| formula | case | method | remark | adsorption energy with surface reaction, referenced to the gas-phase molecule (exothermic negative) [eV] |
|---|---|---|---|---|
| Si2H6 adsorption on OH- and H-covered Ge(100)-2×1, one OH and one H per dimer, all OH on the same side of the row | coverage 0.78 per nm², reacted: split into SiOH3 (with OH from the surface, on Ge) and SiH4 (unbound), 1 Si-H and 1 Si-Si bonds opened and 1 Si-H bond formed | RPBE-D3//r²SCAN+rVV10 | not checked against measurements; other products may be lower | -1.28 |
| NH2 adsorbed on low-cristobalite SiO2(101) with a surface Si–H density of 4.9 nm⁻² | coverage 0.61 per nm², reacted: its N on 1 Si, H came loose from the slab, and in the surface 1 Si-H bond opened | RPBE-D3//r²SCAN+rVV10 | not checked against measurements; other products may be lower | -0.71 |